DFT results

Within DFT-r2SCAN, F6 Hf1 Mg1 (Fm-3m, no. 225) is found to have a density of 4.18 g cm⁻³, an energy relative to competing phases of -10 meV atom⁻¹ and an atomization energy per atom of 5.66 eV per atom.
Cu1 Fe5 N4 (C2/m, no. 12) was studied in DFT-r2SCAN, where its density equals 5.86 g cm⁻³, its energy relative to competing phases equals 241 meV atom⁻¹, its atomization energy per atom equals 4.52 eV per atom and its density of states at the Fermi level equals 0.44 per eV per atom.
Within DFT-r2SCAN, Ba1 F8 W1 (Pmma, no. 51) is found to have a density of 5.96 g cm⁻³, an energy relative to competing phases of -15 meV atom⁻¹ and an atomization energy per atom of 5.00 eV per atom.
Cu3Mg2OsO6 (C2/m) was studied in r²SCAN+U, where its density equals 6.27 g cm⁻³.
Fe6TeO12 (R-3) was studied in DFT-r2SCAN, where its density equals 4.90 g cm⁻³, its energy relative to competing phases equals 85 meV atom⁻¹ and its atomization energy per atom equals 4.87 eV per atom.
Ni2AlZr2N5 (Pm) was studied in DFT-r2SCAN, where its density equals 5.01 g cm⁻³, its energy relative to competing phases equals 118 meV atom⁻¹, its atomization energy per atom equals 5.88 eV per atom and its density of states at the Fermi level equals 0.27 per eV per atom.
Hf1 Mg1 N4 Ta2 (Pmma, no. 51) was studied in DFT-r2SCAN, where its density equals 12.17 g cm⁻³, its energy relative to competing phases equals -34 meV atom⁻¹, its atomization energy per atom equals 6.96 eV per atom and its density of states at the Fermi level equals 0.01 per eV per atom.
Zn3NiS5 (P21) was studied in r²SCAN+rVV10, where its density equals 4.25 g cm⁻³, its energy relative to competing phases equals 38 meV atom⁻¹ and its atomization energy per atom equals 3.58 eV per atom.
In experiments on BaTiO3 (P4mm), the density is 6.02 g/cm³ (tetragonal, calculated from crystal structure). tetragonal BaTiO3 (P4mm) was studied in DFT-r2SCAN, where its density equals 5.97 g cm⁻³, its energy relative to competing phases equals -39 meV atom⁻¹ and its atomization energy per atom equals 6.46 eV per atom.
PbMg2O4 (Pmma) was studied in DFT-r2SCAN, where its density equals 6.33 g cm⁻³, its energy relative to competing phases equals 34 meV atom⁻¹ and its atomization energy per atom equals 4.61 eV per atom.
Within DFT-r2SCAN, HfMnSn2 (Cm) is found to have a density of 9.54 g cm⁻³, an energy relative to competing phases of 63 meV atom⁻¹, an atomization energy per atom of 4.19 eV per atom and a density of states at the Fermi level of 0.48 per eV per atom.
Within r²SCAN+rVV10, Ga1 In1 Se1 (C2/m, no. 12) is found to have a density of 5.54 g cm⁻³, an energy relative to competing phases of 121 meV atom⁻¹, an atomization energy per atom of 3.12 eV per atom and a density of states at the Fermi level of 0.02 per eV per atom.
Within DFT-r2SCAN, Cd4BeO5 (Cmc21) is found to have a density of 6.79 g cm⁻³, an energy relative to competing phases of 84 meV atom⁻¹ and an atomization energy per atom of 3.75 eV per atom.
Ca1 Mn1 N2 Zn1 (P3m1, no. 156) was studied in DFT-r2SCAN, where its density equals 5.01 g cm⁻³, its energy relative to competing phases equals 99 meV atom⁻¹ and its atomization energy per atom equals 3.89 eV per atom.
Within DFT-r2SCAN, Mn2 Ru1 Sn1 (Pmmn, no. 59) is found to have a density of 8.74 g cm⁻³, an energy relative to competing phases of 126 meV atom⁻¹, an atomization energy per atom of 4.07 eV per atom and a density of states at the Fermi level of 0.70 per eV per atom.
B3 Y7 (P21/m, no. 11) was studied in DFT-r2SCAN, where its density equals 4.44 g cm⁻³, its energy relative to competing phases equals 23 meV atom⁻¹, its atomization energy per atom equals 5.00 eV per atom and its density of states at the Fermi level equals 0.63 per eV per atom.